DFT results

Compound; Space group; Case; Functional; Remark; Net spin on the atom (in its Voronoi cell) [electrons]
HfO2; Pca21; C on O's site next to F on O's site, charge 0, spin 1/2, on the O site with 3 Hf at a mean 2.10 Å and the O site with 4 Hf at a mean 2.18 Å, about C1 symmetry, nucleus: Hf with 6 O at 2.07 to 2.30 Å and 1 C at 2.23 Å, 2.23 Å from the atom with the most spin; DD-PBE0 on HSE06 geometries; "this charge is never the stable one; the electron may be partly the host's own"; 0.047
4H-carborundum; -; Sc_Si–P_C pair, 4H polytype, charge +1, spin 1/2, on the quasi-cubic site of C and the quasi-cubic site of Si, about Cs symmetry, nucleus: P with 3 Si at 2.14 to 2.16 Å and 1 Sc at 2.43 Å, part of the defect, 3.32 Å from the atom with the most spin; DD-PBE0 on HSE06 geometries; -; 0.007